First-principles data

Formula	System	Method	Remark	¹¹⁵In nuclear quadrupole coupling constant (C_Q) [MHz]
low-density amorphous InGaZnO₄ (5.53 g/cm³)	In atom (bonded to 4 O and 1 H; to 5 O without the defect; 2.45 Å from the defect) at an O vacancy holding two H (charge 0; as two H on metals; the missing O was bonded to 4 In; nearest metals In at 2.1 Å, In at 2.3 Å, In at 2.3 Å, In at 2.5 Å and Zn at 3.5 Å)	LAK on r2SCAN geometries	such values missed their lab check, which had only other elements; a learned potential made the glass; the structure isn't a minimum in HSE06; the sign means little, as η is near 1	-210